Computed values

Crystal & Symmetry & System & Theory & Remark & Result \\
\hline
Au$_4$Cu$_3$InSn$_4$ & C2/m & - & PBEsol & - & elastic Debye temperature 180.6 K \\
InIrNb & P$\bar{6}$2m & - & MS1 & - & density of states within about 0.2 eV of the Fermi level 0.411 states/eV per atom \\
Ni5CuAu3 & Imm2 & - & PBEsol & - & density 13.72 g/cm³; mean distance to the nearest neighbour 2.486 Å; lattice constant a 3.730 Å; lattice constant b 7.868 Å; lattice constant c 7.818 Å; mean distance from Cu to its 12 nearest neighbours 2.630 Å \\
AgCu$_8$ (0001) surface & R$\bar{3}$ & thickness t = 6.3 Å & SOGGA & - & density of states within about 0.2 eV of the Fermi level 0.292 states/eV per atom \\
Hf$_3$Pd$_4$Ti$_4$Zr & I4mm & - & PET-OMat-S (machine-learned potential) & - & volume 18.0 Å³/atom \\
SrCaAg2 & Pmma & neutral Ca vacancy, 32-atom cell, from the pure elements & LDA & doubtful: it includes the strain energy of another functional's geometry & formation energy 2.59 eV \\
α-triniobium octabromide & - & two-dimensional crystal, 2L & r²SCAN+D3(BJ) & - & mean distance to the nearest neighbour 2.627 Å; height between the outermost atoms 10.62 Å; mean spacing of the layers 6.567 Å \\
YZr2Ga9 & P4/mmm & neutral Ga vacancy (site 3 of 4), 24-atom cell, from the pure elements & PET-MAD-S 1.6 (machine-learned potential) & - & formation energy 0.68 eV \\